When a pair made of aluminum-site calcium and copper in an interstitial position (Ca_Al–Cu_i) in α-Al2O3 (R-3c) (charge -1, spin 1/2, about C3 symmetry, nucleus: O with 3 Al at 1.78 to 1.85 Å and 1 Ca at 2.47 Å, 1.78 Å from the atom with the most spin, mean of 3 alike) is calculated with HSE (remark: this charge is never the stable one), the l = 1 component of the spin population in the atom's PAW sphere is 0.013 electrons.
We ran RPBE//rev-vdW-DF2 on N2H4(ads) → NH2NH(ads) + H(ads) on chd-precovered (1.3 nm⁻²) Ru(0001) (1.59 nm² cell, chd: 1,3-cyclohexadiene) (remark: the search may have missed a lower arrangement of the layer; the clean surface's cell may differ in width) and found that its change in transition-state energy from the clean surface, with both energies relative to the gas is 0.30 eV.
We ran r2SCAN on HSE06 geometries on gallium-site gold (Au_Ga) in β-Ga2O3 (C2/m) (charge +1, spin 1/2, on the Ga site with 6 O at a mean 2.00 Å, about C1 symmetry, nucleus: Ga with 4 O at 1.83 to 1.85 Å, 3.42 Å from the atom with the most spin) (remark: the isotropic part lacks core polarization; in a test radical the isotropic part was over 25% off the all-electron value) and found that its Fermi contact term for ⁶⁹Ga is -19.8 MHz and its ⁶⁹Ga anisotropic hyperfine parameter b (A∥ = a + 2b) is 2.88 MHz.
When an O atom (bonded to 3 Ga; 3.58 Å from the defect) at an O vacancy (charge +2; the missing O was bonded to 1 In and 2 Ga; nearest metals In at 2.3 Å, Ga at 2.5 Å, Ga at 2.9 Å, Ga at 3.1 Å and Ga at 3.3 Å) in amorphous In-Ga-O with In:Ga = 1:5 is calculated with HSE06 on r2SCAN geometries (remark: such values missed their lab check; a learned potential made the glass; includes a lasting rearrangement of the glass), the ¹⁷O NMR quadrupolar coupling parameter C_Q is 5.79 MHz.
We ran r2SCAN+rVV10 on the reaction 1/2 H2(g) → H(surface) on H/Si0.5Ge0.5(100)-p(2×2) (buckled dimers) at 6.5 H nm⁻², from the clean surface (1.23 nm² cell) (remark: this method missed its lab check on metals; one random arrangement of the alloy) and found that its mean energy of reaction for building up this coverage from zero is -0.85 eV and its coverage-averaged reaction energy, 4.9 nm⁻² → this coverage is -0.90 eV.
We ran r2SCAN+rVV10 on acetic acid adsorbed on α-cristobalite SiO2(101) with 4.9 Cl per nm² (coverage 0.61 per nm², intact) and found that its deformation energy of the surface is 0.06 eV, its adsorbate preparation energy is 0.01 eV, its adsorbate-slab interaction energy, excluding deformation energies is -0.53 eV and its adsorption energy contribution from nonlocal vdW correlation is -0.24 eV.
When a pair made of nitrogen-site oxygen and a missing nitrogen atom (O_N–v_N) in c-BN (charge +1, spin 1/2, about Cs symmetry, nucleus: N with 4 B at 1.54 to 1.56 Å, 2.54 Å from the atom with the most spin, mean of 2 alike) is calculated with PBEsol on HSE06 geometries (remark: this charge is never the stable one), the isotropic hyperfine parameter A_iso of ¹⁴N is 11.7 MHz, the ¹⁴N anisotropic hyperfine constant b (A∥ = a + 2b) is 1.97 MHz and the local spin population from Voronoi analysis is 0.033 electrons.
We ran transition-state theory with Eckart tunneling on PW6B95-D3(BJ)//ωB97X-D3(BJ) on the gas-phase reaction CoCp2 + C6H5OH → Co(OC6H5)Cp + CpH (second reactant: a molecular model of a phenolic hydroxyl; surface modeled: an oxidised carbon mask, or a resist) (remark: not checked against measurements; needs a change of spin, so may be far slower; another path, which needs no crossing of spins, may set the rate) and found that its log10 of the second-order rate constant (cm^3 molecule^-1 s^-1) for the S = 3/2 pathway at 100 °C in the infinite-pressure limit is -24.1, its log10 of the second-order rate constant (cm^3 molecule^-1 s^-1) for the S = 3/2 pathway at 200 °C in the infinite-pressure limit is -22.0, its log10 of the second-order rate constant (cm^3 molecule^-1 s^-1) for the S = 3/2 pathway at 300 °C in the infinite-pressure limit is -20.7 and its log10 of the second-order rate constant (cm^3 molecule^-1 s^-1) for the S = 3/2 pathway at 400 °C in the infinite-pressure limit is -19.7.
We ran r²SCAN on S migration by the interstitial mechanism in RuO2 (P42/mnm) (at the highest saddle for diffusion along [001], S next to 2 O and 1 Ru, host Ru displaced off the lattice sites) (remark: run without spin, though r2SCAN would give the crystal moments) and found that its net Bader charge of sulfur is 1.06 e and its sulfur atomic volume V from Bader partitioning is 10.8 Å³.
We ran r²SCAN on beryllium diffusion by exchange with a vacancy in Ir (Fm-3m) (on Ir's site, paired with a vacancy of Ir) and found that its Bader charge on Be in the most stable configuration is 1.62 e, its Be magnetic moment in the lowest-energy configuration is 0 μB, its ground-state relaxation volume is -8.9 Å³ and its shortest Be-Ir distance in the lowest-energy state is 2.65 Å.
When Zr on W's site in amorphous W39Si23N38 (mean over sites) is calculated with r²SCAN (remark: not checked against measurements; a learned potential made the glass), the formation energy of the substitutional atom, bulk Zr and W references is -2.00 eV.
We ran RPBE on r2SCAN geometries on the recoil ejection of Si2HF3 from the surface of Si(111), with one H on each top Si atom, then modified (added HF: 2.6 per nm²) (kick along the outward normal to the group Si2HF3 as a whole, which has 2 Si-Si bonds to the surface and whose Si lies 2.96 Å below the highest atom, 1.15 nm² cell at 0 K) (remark: the same calculation in r2SCAN missed its lab check on differences between elements' cohesive energies) and found that its frozen-geometry removal energy E_rem of neutral Si2HF3 is 4.09 eV.